1. tetragonal Au1 Mn1 Pt2 in I4/mmm, No. 139: r2SCAN volume 15.6 Å³ per atom